Simulation summary

According to r2SCAN shifted to the HSE06 gap, Ca₃O₂(SO₄) [#36] has a refractive index at long wavelengths of 1.68, an electronic permittivity of 2.81, a refractive index at 589 nm of 1.70, a birefringence at long wavelengths of 0.040, a birefringence at 589 nm of 0.043 and a Abbe number of 49.

According to r2SCAN shifted to the HSE06 gap, CsRbZnF₅ [#47] has a refractive index at long wavelengths of 1.58, an electronic permittivity of 2.50, a refractive index at 589 nm of 1.71, a birefringence at long wavelengths of 0.249, a birefringence at 589 nm of 0.446 and an onset of direct absorption at 1 per μm of 2.43 eV.

According to r2SCAN shifted to the HSE06 gap, Ag₂PdRuF₈ [#2] has a refractive index at long wavelengths of 1.93, an electronic permittivity of 3.74, a refractive index at 589 nm of 2.16, a birefringence at long wavelengths of 0.265, a birefringence at 589 nm of 0.451 and an onset of direct absorption at 1 per μm of 2.22 eV.

At the r2SCAN shifted to the HSE06 gap level, HoZn₃P₃ [#194] shows a refractive index at long wavelengths of 3.30, an electronic permittivity of 10.9, a refractive index at 589 nm of 4.04, a birefringence at long wavelengths of 0.036, a birefringence at 589 nm of 0.022 and an onset of direct absorption at 1 per μm of 2.11 eV.

According to r2SCAN+U shifted to the HSE06 gap, RbFe3(CO3)4 [C2] has a refractive index at long wavelengths of 1.91, an electronic permittivity of 3.64, a refractive index at 589 nm of 1.84, a birefringence at long wavelengths of 0.214, a birefringence at 589 nm of 0.245 and an onset of direct absorption at 1 per μm of 0.91 eV.

At the r2SCAN shifted to the HSE06 gap + spin-orbit coupling level, AgZnIrF6 [P-31c] shows a refractive index at long wavelengths of 1.64, an electronic permittivity of 2.68, a refractive index at 589 nm of 1.66, a birefringence at long wavelengths of 0.031, a birefringence at 589 nm of 0.032 and a Abbe number of 39.

According to r2SCAN+rVV10 shifted to the HSE06 gap, C4O8N8Cl4 [P21/c] has a refractive index at long wavelengths of 1.88, an electronic permittivity of 3.52, a refractive index at 589 nm of 1.97, a birefringence at long wavelengths of 0.143, a birefringence at 589 nm of 0.188 and an onset of direct absorption at 1 per μm of 2.64 eV.

At the r2SCAN+U shifted to the HSE06 gap level, ZnMnO₃ [#62] shows a refractive index at long wavelengths of 2.67, an electronic permittivity of 7.12, a refractive index at 589 nm of 2.97, a birefringence at long wavelengths of 0.064, a birefringence at 589 nm of 0.125 and an onset of direct absorption at 1 per μm of 2.48 eV.